Calculated properties

When LiFe3Te4 [P-43m] is calculated with r2SCAN, the magnetic moment is 0.4 Bohr magnetons per atom.
We ran Boltzmann equation in r²SCAN+rVV10 on Cd$_{2}$SbAs [P2$_{1}$/c, no. 14] and found that its fractional contribution of intermode tunnelling to κ$_{ph}$ at T = 300 K from the phonon Boltzmann equation in r2SCAN is 27.00 %, its ratio of maximum to minimum directional lattice thermal conductivity at 300 K from the Boltzmann transport equation with the r2SCAN functional is 1.44, its lattice thermal conductivity along the least conductive direction at 300 K (BTE, r2SCAN) is 0.45 W/m·K, its average frequency-normalised phonon linewidth at 300 K (Boltzmann transport, r2SCAN) is 5.10 % and its κ$_{l}$,avg (300 K, phonon BTE, r2SCAN) is 0.57 W/m·K.
We ran r²SCAN+U on W$_{4}$SiO$_{12}$ [C2/c, no. 15] and found that its largest local moment is 0.79 μB, its net magnetization is 0.00 T and its min(E$_{non}$-FM) − E$_{FM}$ is -20.1 meV per magnetic atom.
When Mg$_{3}$VS$_{4}$ [P6$_{3}$/mmc, no. 194] is calculated with HSE06, the theoretical minimum vertical gap between the valence and conduction bands is 3.46 eV.
When Cd$_{3}$Ga$_{2}$Si$_{2}$P$_{4}$S$_{4}$ [P$\bar{4}$, no. 81] is calculated with r2SCAN, the elastic shear modulus is 31 GPa and the E-modulus is 77 GPa.
We ran r2SCAN on CaPd$_{3}$P [Aea2, no. 41] and found that its ratio of the second-largest to the largest principal plasma energy is 0.93, its solar absorptance of a flat surface is 49 %, its visible light transmittance of a film 200 nm thick is 0.00 %, its plasmonic quality factor −ε$_{1}$/ε$_{2}$ at 555 nm is 0.05, its reflectivity at 555 nm is 46 % and its polarization contrast in reflectance at 555 nm is 8 points.
When MnAlSi [F222, no. 22] is calculated with r²SCAN+rVV10, the average volume per atom is 12 Å³/atom.
We ran Boltzmann equation in PET-MAD, on a structure that the potential relaxed and DFT didn't on TlCu$_{3}$Sc$_{2}$Te$_{5}$ [Cmcm, no. 63] (temperature: 300) and found that its Tr(κ$_{L}$)/3 at 300 K (BTE, ML interatomic potential) is 0.61 W/m·K, its BTE-calculated κ$_{latt}$ in the direction of easiest heat flow at 300 K (ML interatomic potential) is 0.86 W/m·K, its MLIP-BTE phonon thermal conductivity at 300 K, minimised over all directions is 0.45 W/m·K, its anisotropy factor κ$_{lat}$(max)/κ$_{lat}$(min) at T = 300 K from the BTE with MLIP force constants is 1.90, its isotropic average of κ$_{l}$ at 300 K in the absence of isotopic disorder (MLFF-based Boltzmann transport calculation) is 0.61 W/m·K and its average fractional linewidth Γ/ω at T = 300 K from the phonon BTE with an ML potential is 7.67 %.